Simulation summary

Task: estimate the scalar-relativistic MP2 result for an isolated system of one neutral helium atom and one neutral tin atom (lowest electronic state found, classical scattering by the repulsive part of the potential, by centre-of-mass energy) (remark: not checked against measurements).
Answer: elastic momentum-transfer cross section Qm at 100 eV 1.78 Å², elastic momentum-transfer cross section Qm at 300 eV 0.875 Å², elastic momentum-transfer cross section Qm at 1000 eV 0.357 Å² and elastic momentum-transfer cross section Qm at 3000 eV 0.132 Å²

Q: What does scalar-relativistic CCSD(T) give for an isolated pair of neutral Br and Ba atoms (lowest electronic state found, classical scattering by the repulsive part of the potential, by centre-of-mass energy) (remark: not checked against measurements; less sure, as one determinant describes the pair poorly)?
A: The elastic momentum-transfer cross section Qm at 100 eV is 5.80 Å² and the elastic momentum-transfer cross section Qm at 300 eV is 3.48 Å².

Q: What does scalar-relativistic ωB97M-V give for an isolated system of one neutral iron atom and one neutral silver atom (lowest electronic state found, classical scattering by the repulsive part of the potential, by centre-of-mass energy) (remark: not checked against measurements)?
A: The elastic momentum-transfer cross section Qm at 100 eV is 4.11 Å², the elastic momentum-transfer cross section Qm at 300 eV is 2.53 Å², the elastic momentum-transfer cross section Qm at 1000 eV is 1.39 Å² and the elastic momentum-transfer cross section Qm at 3000 eV is 0.755 Å².

Task: estimate the scalar-relativistic LDA result for an isolated pair of neutral Rb and Ir atoms (lowest electronic state found, classical scattering by the repulsive part of the potential, by centre-of-mass energy) (remark: not checked against measurements).
Answer: elastic momentum-transfer cross section Qm at 100 eV 4.86 Å², elastic momentum-transfer cross section Qm at 300 eV 3.24 Å², elastic momentum-transfer cross section Qm at 1000 eV 1.88 Å² and elastic momentum-transfer cross section Qm at 3000 eV 1.04 Å²

Task: estimate the scalar-relativistic PBE0 result for an isolated system of one neutral sodium atom and one neutral aluminum atom (lowest electronic state found, classical scattering by the repulsive part of the potential, by centre-of-mass energy) (remark: not checked against measurements).
Answer: elastic momentum-transfer cross section Qm at 100 eV 2.31 Å², elastic momentum-transfer cross section Qm at 300 eV 1.31 Å², elastic momentum-transfer cross section Qm at 1000 eV 0.529 Å² and elastic momentum-transfer cross section Qm at 3000 eV 0.210 Å²

Task: estimate the scalar-relativistic LDA result for an isolated neutral S–S atom pair (lowest electronic state found, classical scattering by the repulsive part of the potential, by centre-of-mass energy) (remark: not checked against measurements).
Answer: elastic momentum-transfer cross section Qm at 100 eV 3.13 Å², elastic momentum-transfer cross section Qm at 300 eV 1.74 Å², elastic momentum-transfer cross section Qm at 1000 eV 0.768 Å² and elastic momentum-transfer cross section Qm at 3000 eV 0.326 Å²

Q: What does scalar-relativistic ωB97M-V give for an isolated system of one neutral hydrogen atom and one neutral vanadium atom (lowest electronic state found, classical scattering by the repulsive part of the potential, by centre-of-mass energy) (remark: not checked against measurements)?
A: The elastic momentum-transfer cross section Qm at 100 eV is 0.783 Å², the elastic momentum-transfer cross section Qm at 300 eV is 0.354 Å², the elastic momentum-transfer cross section Qm at 1000 eV is 0.113 Å² and the elastic momentum-transfer cross section Qm at 3000 eV is 0.0309 Å².

Q: What does scalar-relativistic CCSD(T) give for an isolated system of one neutral scandium atom and one neutral iodine atom (lowest electronic state found, classical scattering by the repulsive part of the potential, by centre-of-mass energy) (remark: not checked against measurements; less sure, as one determinant describes the pair poorly)?
A: The elastic momentum-transfer cross section Qm at 3000 eV is 0.744 Å².

Task: estimate the scalar-relativistic LDA result for an isolated pair of neutral Tc atoms (lowest electronic state found, classical scattering by the repulsive part of the potential, by centre-of-mass energy) (remark: not checked against measurements).
Answer: elastic momentum-transfer cross section Qm at 100 eV 4.30 Å², elastic momentum-transfer cross section Qm at 300 eV 2.95 Å², elastic momentum-transfer cross section Qm at 1000 eV 1.75 Å² and elastic momentum-transfer cross section Qm at 3000 eV 0.940 Å²

Q: What does scalar-relativistic PBE0 give for an isolated system of one neutral lithium atom and one neutral zinc atom (lowest electronic state found, classical scattering by the repulsive part of the potential, by centre-of-mass energy) (remark: not checked against measurements)?
A: The elastic momentum-transfer cross section Qm at 100 eV is 1.58 Å², the elastic momentum-transfer cross section Qm at 300 eV is 0.792 Å², the elastic momentum-transfer cross section Qm at 1000 eV is 0.315 Å² and the elastic momentum-transfer cross section Qm at 3000 eV is 0.122 Å².

Task: estimate the scalar-relativistic r2SCAN result for an isolated system of one neutral cadmium atom and one neutral lanthanum atom (lowest electronic state found, classical scattering by the repulsive part of the potential, by centre-of-mass energy) (remark: not checked against measurements).
Answer: elastic momentum-transfer cross section Qm at 100 eV 5.59 Å², elastic momentum-transfer cross section Qm at 300 eV 3.57 Å², elastic momentum-transfer cross section Qm at 1000 eV 2.06 Å² and elastic momentum-transfer cross section Qm at 3000 eV 1.11 Å²

Q: What does scalar-relativistic CCSD(T) give for an isolated pair of neutral He and Ga atoms (lowest electronic state found, classical scattering by the repulsive part of the potential, by centre-of-mass energy) (remark: not checked against measurements)?
A: The elastic momentum-transfer cross section Qm at 100 eV is 1.31 Å², the elastic momentum-transfer cross section Qm at 300 eV is 0.610 Å², the elastic momentum-transfer cross section Qm at 1000 eV is 0.234 Å² and the elastic momentum-transfer cross section Qm at 3000 eV is 0.0851 Å².

Task: estimate the scalar-relativistic ωB97M-V result for an isolated pair of neutral Be and Kr atoms (lowest electronic state found, classical scattering by the repulsive part of the potential, by centre-of-mass energy) (remark: not checked against measurements).
Answer: elastic momentum-transfer cross section Qm at 100 eV 2.37 Å², elastic momentum-transfer cross section Qm at 300 eV 1.17 Å², elastic momentum-transfer cross section Qm at 1000 eV 0.495 Å² and elastic momentum-transfer cross section Qm at 3000 eV 0.187 Å²

Task: estimate the scalar-relativistic Hartree-Fock result for an isolated system of one neutral lanthanum atom and one neutral platinum atom (lowest electronic state found, classical scattering by the repulsive part of the potential, by centre-of-mass energy) (remark: not checked against measurements).
Answer: elastic momentum-transfer cross section Qm at 100 eV 5.61 Å², elastic momentum-transfer cross section Qm at 300 eV 3.82 Å², elastic momentum-transfer cross section Qm at 1000 eV 2.28 Å² and elastic momentum-transfer cross section Qm at 3000 eV 1.29 Å²

Q: What does scalar-relativistic Hartree-Fock give for an isolated pair of neutral Ar and Ca atoms (lowest electronic state found, classical scattering by the repulsive part of the potential, by centre-of-mass energy) (remark: not checked against measurements)?
A: The elastic momentum-transfer cross section Qm at 100 eV is 3.89 Å², the elastic momentum-transfer cross section Qm at 300 eV is 2.09 Å², the elastic momentum-transfer cross section Qm at 1000 eV is 0.939 Å² and the elastic momentum-transfer cross section Qm at 3000 eV is 0.406 Å².

Task: estimate the scalar-relativistic r2SCAN result for an isolated system of one neutral palladium atom and one neutral indium atom (lowest electronic state found, classical scattering by the repulsive part of the potential, by centre-of-mass energy) (remark: not checked against measurements).
Answer: elastic momentum-transfer cross section Qm at 100 eV 5.30 Å², elastic momentum-transfer cross section Qm at 300 eV 3.42 Å², elastic momentum-transfer cross section Qm at 1000 eV 1.91 Å² and elastic momentum-transfer cross section Qm at 3000 eV 1.05 Å²

Task: estimate the scalar-relativistic LDA result for an isolated system of one neutral hydrogen atom and one neutral germanium atom (lowest electronic state found, classical scattering by the repulsive part of the potential, by centre-of-mass energy) (remark: not checked against measurements).
Answer: elastic momentum-transfer cross section Qm at 100 eV 0.842 Å², elastic momentum-transfer cross section Qm at 300 eV 0.369 Å², elastic momentum-transfer cross section Qm at 1000 eV 0.132 Å² and elastic momentum-transfer cross section Qm at 3000 eV 0.0414 Å²

Q: What does scalar-relativistic ωB97M-V give for an isolated system of one neutral chlorine atom and one neutral bismuth atom (lowest electronic state found, classical scattering by the repulsive part of the potential, by centre-of-mass energy) (remark: not checked against measurements)?
A: The elastic momentum-transfer cross section Qm at 100 eV is 4.84 Å², the elastic momentum-transfer cross section Qm at 300 eV is 2.93 Å², the elastic momentum-transfer cross section Qm at 1000 eV is 1.55 Å² and the elastic momentum-transfer cross section Qm at 3000 eV is 0.787 Å².

Q: What does scalar-relativistic CCSD(T) give for an isolated pair of neutral Sb and Pb atoms (lowest electronic state found, classical scattering by the repulsive part of the potential, by centre-of-mass energy) (remark: not checked against measurements)?
A: The elastic momentum-transfer cross section Qm at 100 eV is 5.98 Å² and the elastic momentum-transfer cross section Qm at 300 eV is 3.98 Å².

Q: What does scalar-relativistic LDA give for an isolated system of one neutral calcium atom and one neutral copper atom (lowest electronic state found, classical scattering by the repulsive part of the potential, by centre-of-mass energy) (remark: not checked against measurements)?
A: The elastic momentum-transfer cross section Qm at 100 eV is 3.16 Å², the elastic momentum-transfer cross section Qm at 300 eV is 1.89 Å², the elastic momentum-transfer cross section Qm at 1000 eV is 1.01 Å² and the elastic momentum-transfer cross section Qm at 3000 eV is 0.505 Å².

Task: estimate the scalar-relativistic ωB97M-V result for an isolated system of one neutral xenon atom and one neutral hafnium atom (lowest electronic state found, classical scattering by the repulsive part of the potential, by centre-of-mass energy) (remark: not checked against measurements).
Answer: elastic momentum-transfer cross section Qm at 100 eV 6.06 Å², elastic momentum-transfer cross section Qm at 300 eV 3.77 Å², elastic momentum-transfer cross section Qm at 1000 eV 2.11 Å² and elastic momentum-transfer cross section Qm at 3000 eV 1.18 Å²

Q: What does scalar-relativistic CCSD(T) give for an isolated system of one neutral titanium atom and one neutral palladium atom (lowest electronic state found, classical scattering by the repulsive part of the potential, by centre-of-mass energy) (remark: not checked against measurements)?
A: The elastic momentum-transfer cross section Qm at 100 eV is 3.81 Å², the elastic momentum-transfer cross section Qm at 300 eV is 2.42 Å², the elastic momentum-transfer cross section Qm at 1000 eV is 1.36 Å² and the elastic momentum-transfer cross section Qm at 3000 eV is 0.702 Å².

Q: What does scalar-relativistic PBE0 give for an isolated pair of neutral Cd and Pt atoms (lowest electronic state found, classical scattering by the repulsive part of the potential, by centre-of-mass energy) (remark: not checked against measurements)?
A: The elastic momentum-transfer cross section Qm at 100 eV is 5.57 Å², the elastic momentum-transfer cross section Qm at 300 eV is 3.65 Å², the elastic momentum-transfer cross section Qm at 1000 eV is 2.11 Å² and the elastic momentum-transfer cross section Qm at 3000 eV is 1.19 Å².

Q: What does scalar-relativistic PBE0 give for an isolated system of one neutral hydrogen atom and one neutral palladium atom (lowest electronic state found, classical scattering by the repulsive part of the potential, by centre-of-mass energy) (remark: not checked against measurements)?
A: The elastic momentum-transfer cross section Qm at 100 eV is 1.02 Å², the elastic momentum-transfer cross section Qm at 300 eV is 0.510 Å², the elastic momentum-transfer cross section Qm at 1000 eV is 0.184 Å² and the elastic momentum-transfer cross section Qm at 3000 eV is 0.0588 Å².